Computed values

amorphous In-Ga-Zn-O (In:Ga:Zn = 3:1:1), O atom (neighbours In at 2.20 Å (which has 6 O), In at 2.22 Å (6 O), In at 2.23 Å (5 O), In at 2.28 Å (5 O); 2.51 Å from the defect) at interstitial H (charge -1; as H on metal; nearest metals In at 1.9 Å, In at 1.9 Å, Ga at 3.2 Å, Ga at 3.3 Å and Ga at 3.3 Å) by LAK ΔSCF on r2SCAN geometries (remark: not checked against measurements; a learned potential made the glass; usually not the lowest form at this charge; without the cell's charged background, about 0.2 eV higher per unit of positive charge) → ΔBE(O 1s) relative to the O mean in the defect-free film -0.45 eV
nickel monosilicide (No. 62), defect pair of interstitial hydrogen and off-center carbon substituting for nickel, MnP-structured host, 96-site supercell, separation 2.28 Å, disjoint first-neighbour shells, local environment of C: 4 Si, 1 Ni and of H: 2 Ni, 1 Si by r2SCAN meta-GGA → shortest hydrogen-nickel distance 1.60 Å
SiH2I on the PF3-modified NiSi2(111) slab (silicon termination, initial PF3 surface density 1.7 per nm²), 1.15 nm² of surface per periodic cell by r2SCAN+rVV10//rev-vdW-DF2 (remark: the same calculation in rev-vdW-DF2 missed its lab check on clean surfaces; an adsorbed state may be short-lived) → formation energy (gas-phase references: SiH4, HI, H2) -1.79 eV, change in E_ads with respect to the pristine surface (positive = less strongly bound) -0.10 eV
molybdenum hemicarbide (No. 60), ζ-Fe2N-type structure (a < c < b), uniaxial tension along [001], other stresses relaxed by r2SCAN meta-GGA → smallest Christoffel matrix eigenvalue ρv² over all directions at 10% tensile strain 79.4 GPa, smallest Christoffel matrix eigenvalue ρv² over all directions at 12.5% tensile strain 55.3 GPa
N_O substitutional defect near the Al2O3/Al0.25Ga0.75N(0001) interface, interface 2, Al0.25Ga0.75N (000-1) (N face)/amorphous Al2O3, d = 1.7 Å into the Al2O3, site bonded to 3 Al atoms by HSE06 hybrid DFT (remark: one site in one model; a metastable level; this method missed its lab check; includes rebonding) → offset ΔQ of the potential energy minima in the configuration coordinate diagram, +1/0 8.4 amu^½ Å
amorphous Ga2O3 (a-Ga2O3), Ga atom (bonded to 4 O; 3.74 Å from the defect) at an O vacancy (charge +2; the missing O was bonded to 3 Ga; nearest metals Ga at 2.4 Å, Ga at 2.7 Å, Ga at 2.8 Å, Ga at 3.0 Å and Ga at 3.0 Å) by r2SCAN meta-GGA (remark: not checked against measurements; a learned potential made the glass; without the cell's charged background, about 0.2 eV higher per unit of positive charge; with the core hole its sign may differ) → initial-state chemical shift of the Ga 1s binding energy from its mean in the defect-free film 0.04 eV, initial-state contribution to the Ga 1s binding energy shift, referenced to the same atom with no defect present 0.38 eV
AlN(0001), with three F for every four top Al atoms, etch step *AlF + *N + HF(g) + HF(g) → *AlF-F + *N-H + HF(g) (HF splitting its H-F bond over AlF and N, with a second HF as the proton's relay), reactant geometry around one N of the site: r(N-Al) = 1.91, 1.93, 1.94, 1.95 Å, in-plane cell area 1.00 nm² by r2SCAN+rVV10 (remark: not checked against measurements; other bonds change too; the polar slab has an unscreened field) → E_rxn (non-interacting products minus non-interacting reactants) -1.56 eV
clean Pt(111) single-crystal surface, ordered monolayer of the thiol C2H6S (R-SH → RS* + ½ H2, R = ethyl), 1-molecule cell, 3.75 molecules/nm² by optB88-vdW on rev-vdW-DF2 geometries (remark: this kind of calculation missed its lab check; such changes were mostly too negative; noisy by about 0.05 eV) → work function change upon coating -2.07 eV
cadmium(II) telluride, Rh_Cd by HSE06 hybrid DFT → nearest-neighbor Rh-Te distance (charge state +1) 2.60 Å, Rh dopant offset from the lattice site at q = +1 0.03 Å, nearest-neighbor Rh-Te distance (charge state -1) 2.66 Å, Rh dopant offset from the lattice site at q = -1 0.20 Å
a-SiO2 with OH (reconstructed) + 4.1 HF nm⁻², recoil ejection of SiF2(OH) from the surface, single trajectory, recoil energy 15.33 eV, whole SiF2(OH) group kicked along the outward surface normal, 1 Si–O bond to the surface, group's Si atom 2.76 Å below the topmost atom, 1.45 nm² cell, 0 K by r2SCAN molecular dynamics (remark: a learned potential made the glass) → restoring force on SiF2(OH) at 131.8 fs 0.62 eV/Å, restoring force on SiF2(OH) at 200.8 fs 0.00 eV/Å, restoring force on SiF2(OH) at 271.3 fs 0.03 eV/Å, restoring force on SiF2(OH) at 343.3 fs 0.00 eV/Å, restoring force on SiF2(OH) at 418.3 fs 0.11 eV/Å, restoring force on SiF2(OH) at 494.8 fs 0.08 eV/Å
Mo(NH3)(PF3)4* dissociation to Mo(PF3)4* + NH3* on β-Mo2N(001) (Mo/N termination) by rev-vdW-DF2 (remark: this method missed its lab check; further bonds break past the saddle) → intrinsic activation energy of the surface step, from the adsorbed reactant 0.44 eV
non-crystalline HfSiO4, reaction Si-O + HCl → Si-Cl + H-O of one molecule with one Si-O bond, avg. over 2 typical bond sites by rev-vdW-DF2 on r2SCAN+rVV10 geometries (remark: barely checked against measurements; a learned potential made the glass; probably about 0.2 eV too low, to judge by coupled cluster on molecules; the search is unsure in glasses with a metal; many such bonds gave no path; the molecule may have easier ways to react; at some sites the attacked bond doesn't fully break) → TS energy (relative to the isolated molecule and bare glass) 2.27 eV